First-principles data

Calculations on an isolated neutral Re–Pt atom pair (lowest electronic state found, spin-unrestricted) with scalar-relativistic r2SCAN yield an expectation value of S² (1.6 Å apart) of 0.80, an expectation value of S² (1.8 Å apart) of 8.79, an expectation value of S² (2 Å apart) of 8.80 and an expectation value of S² (2.2 Å apart) of 8.80. With scalar-relativistic r2SCAN, we obtain for an isolated pair of neutral F and Zn atoms (lowest electronic state found, spin-unrestricted) an expectation value of S² (0.45 Å apart) of 0.75, an expectation value of S² (0.5 Å apart) of 0.75, an expectation value of S² (0.6 Å apart) of 0.75, an expectation value of S² (0.7 Å apart) of 0.75, an expectation value of S² (0.8 Å apart) of 0.75 and an expectation value of S² (0.9 Å apart) of 0.75. Calculations on an isolated neutral Ar–In atom pair (lowest electronic state found, spin-unrestricted) with scalar-relativistic r2SCAN yield an expectation value of S² (3.25 Å apart) of 0.76. Calculations on an isolated neutral C–Fe atom pair (lowest electronic state found, spin-unrestricted) with scalar-relativistic r2SCAN yield an expectation value of S² (0.1 Å apart) of 2.00, an expectation value of S² (0.125 Å apart) of 2.00, an expectation value of S² (0.15 Å apart) of 2.00, an expectation value of S² (0.2 Å apart) of 2.00, an expectation value of S² (0.25 Å apart) of 0.00 and an expectation value of S² (0.3 Å apart) of 0.00. Calculations on an isolated neutral Sr–I atom pair (lowest electronic state found, spin-unrestricted) with scalar-relativistic r2SCAN yield an expectation value of S² (1.4 Å apart) of 3.76, an expectation value of S² (1.5 Å apart) of 1.15, an expectation value of S² (1.6 Å apart) of 0.75, an expectation value of S² (1.8 Å apart) of 0.75, an expectation value of S² (2 Å apart) of 0.75 and an expectation value of S² (2.2 Å apart) of 0.75. Calculations on an isolated neutral Sc–Co atom pair (lowest electronic state found, spin-unrestricted) with scalar-relativistic r2SCAN yield an expectation value of S² (0.5 Å apart) of 2.06, an expectation value of S² (0.6 Å apart) of 0.00, an expectation value of S² (0.7 Å apart) of 0.00, an expectation value of S² (0.8 Å apart) of 0.00, an expectation value of S² (0.9 Å apart) of 0.00 and an expectation value of S² (1 Å apart) of 0.00. Calculations on an isolated pair of neutral Cl and Te atoms (lowest electronic state found, spin-unrestricted) with scalar-relativistic r2SCAN yield an expectation value of S² (2 Å apart) of 0.76 and an expectation value of S² (2.2 Å apart) of 0.76. With scalar-relativistic r2SCAN, we obtain for an isolated neutral Mg–Sc atom pair (lowest electronic state found, spin-unrestricted) an expectation value of S² (1 Å apart) of 3.87, an expectation value of S² (1.1 Å apart) of 3.83, an expectation value of S² (1.2 Å apart) of 3.84, an expectation value of S² (1.3 Å apart) of 3.86, an expectation value of S² (1.4 Å apart) of 3.88 and an expectation value of S² (1.5 Å apart) of 3.87. Calculations on an isolated neutral Ne–In atom pair (lowest electronic state found, spin-unrestricted) with scalar-relativistic r2SCAN yield an expectation value of S² (1.8 Å apart) of 0.76, an expectation value of S² (2 Å apart) of 0.76, an expectation value of S² (2.2 Å apart) of 0.76, an expectation value of S² (2.4 Å apart) of 0.76, an expectation value of S² (2.6 Å apart) of 0.76 and an expectation value of S² (2.8 Å apart) of 0.76. With scalar-relativistic r2SCAN, we obtain for an isolated neutral Rb–Tl atom pair (lowest electronic state found, spin-unrestricted) an expectation value of S² (2.4 Å apart) of 2.01, an expectation value of S² (2.6 Å apart) of 2.01, an expectation value of S² (2.8 Å apart) of 2.01 and an expectation value of S² (3 Å apart) of 2.01. With scalar-relativistic r2SCAN, we obtain for an isolated pair of neutral Ne and Xe atoms (lowest electronic state found, spin-unrestricted) an expectation value of S² (0.2 Å apart) of 2.00, an expectation value of S² (0.25 Å apart) of 2.00, an expectation value of S² (0.3 Å apart) of 2.01, an expectation value of S² (0.35 Å apart) of 2.00, an expectation value of S² (0.4 Å apart) of 2.00 and an expectation value of S² (0.45 Å apart) of 2.00. With scalar-relativistic r2SCAN, we obtain for an isolated neutral H–Sc atom pair (lowest electronic state found, spin-unrestricted) an expectation value of S² (1.2 Å apart) of 0.00, an expectation value of S² (1.3 Å apart) of 0.00 and an expectation value of S² (1.4 Å apart) of 2.00.